Computed values

r2SCAN+rVV10 on rev-vdW-DF2 geometries gives an ordered monolayer of the phosphonic acid C10H6F17O3P (R-PO(OH)2 → RPO3H* + ½ H2, R = 1H,1H,2H,2H-perfluorodecyl) on bare (110)-oriented tantalum surface (Γ = 3.26 molecules nm⁻², 1/cell) (remark: this kind of calculation missed its lab check; such changes were mostly too negative) a work function change upon coating of -2.62 eV.
RPBE gives a single V adatom on Fe(100) (remark: functionals disagree on its spin) an adatom–Fe bond length (shortest) at the lowest-barrier diffusion transition state of 2.11 angstrom, a Δz from the clean surface's topmost atom, at the saddle point of the hop with the lowest activation energy of 1.02 angstrom, a Bader charge in the transition state (TS) of the easiest hop of 0.51 e and an absolute Hirshfeld spin moment of the adatom at the saddle point of the easiest hop of 1.96 μ_B.
harmonic transition-state theory on r2SCAN+rVV10//rev-vdW-DF2 gives the reaction NH3* → NH2* + H* on Ir(211) precovered with 1.6 hfac per nm² (1.82 nm² cell, hfac: hexafluoroacetylacetonate) (remark: the same calculation in rev-vdW-DF2 missed its lab check on clean surfaces' barriers) a log10 of the forward rate constant in s⁻¹ at 200 °C of 2.4, a log10 of the forward rate constant in s⁻¹ at 300 °C of 4.3, a log10 of the forward rate constant in s⁻¹ at 400 °C of 5.6 and a log₁₀(k_−1/s⁻¹), reverse step, per site with θ = 1 for each reacting adsorbate, T = 300 °C of 0.0.
HSE06 on r2SCAN geometries gives an In atom (with a share of the trapped electrons; neighbours O at 2.15 and 2.55 Å; H at 2.34 Å; nearest metal Zn at 2.95 Å; 2.34 Å from the defect) at an O vacancy with one H 3.7 Å away (charge -1; as H on metal; the missing O was bonded to 1 In, 1 Ga and 1 Zn; the metals nearest to the vacant site are In at 2.2 Å, In at 2.6 Å, Ga at 3.3 Å, Zn at 3.6 Å and Ga at 3.8 Å) in amorphous indium gallium zinc oxide with an atomic ratio of In:Ga:Zn = 2:1:1 (remark: such values missed their lab check, which had only other elements; a learned potential made the glass; it may ionize in a larger cell; metals trap two of the electrons, and in HSE06 such forms are almost never as stable as charge +1; includes a lasting rearrangement of the glass) a ¹¹⁵In quadrupolar coupling constant C_Q of -391 MHz and an asymmetry parameter η of the electric field gradient tensor of 0.08.
RPBE + harmonic transition-state theory on rescaled rev-vdW-DF2 geometries and vibrations predicts that diffusion of subsurface B toward the Cu(100) surface (B coverage 1.7 nm⁻², lowest-energy subsurface site (depth ≤ 2.15 Å) → lowest-energy adsorption site) (remark: not checked against measurements; a host atom moved far off its site; metastable, as a structure with a displaced host atom lies lower) has a rate constant at 200 °C expressed as log₁₀(k/s⁻¹) of 11.4, a rate constant at 300 °C expressed as log₁₀(k/s⁻¹) of 11.6 and a rate constant at 400 °C expressed as log₁₀(k/s⁻¹) of 11.8.
PBEsol on HSE06 geometries predicts that a complex of an aluminum dopant on a hafnium site and an yttrium dopant on a hafnium site in hafnium dioxide (HfO2) (#29) (defect charge -1, electron spin 1/2, point symmetry ~C1) (remark: this charge is never the stable one; the electron may be partly the host's own) has a total aluminum spin population of -0.01 electrons, a total hafnium spin population of -0.01 electrons, a total oxygen spin population of 1.01 electrons and a total yttrium spin population of 0.00 electrons.
r2SCAN+rVV10 predicts that the etch step *RuCl + *Cl → RuCl2(g) (the Ru is an adatom, and takes Cl from the terrace) on Ru(10-10) with 1.1 Cl per nm² on its terrace (0.92 nm² cell) (remark: r2SCAN+rVV10's magnetism here may be an artefact; the saddle may be that of another motion) has a zero-point correction to the activation barrier of -0.01 eV.
r2SCAN+rVV10 predicts that the band of the skeletal bend at N bonded to two C, Hf and N (mixed with the skeletal bend at Hf bonded to two Cl, two N and two O; 2 modes per cell) at the reacting site after the step O-HfCl3* + Me2NNH2 → O-HfCl2(NHNMe2)* + HCl (earlier: HfCl4 binds at O-H and loses Cl as HCl) on hydroxylated (101) face of α-cristobalite SiO2 with 4.9 OH nm⁻² present as single silanols (1.6 nm² surface cell) (remark: such values missed their lab check in r2SCAN+rVV10; the product may have lower forms) has an ω_harm (lowest mode of the band) of 479 cm-1, a highest harmonic frequency in the band of 487 cm-1, an ω_harm for an E-field along the surface normal of 487 cm-1 and an IR frequency in the harmonic approximation, with the E-field along the surface of 482 cm-1.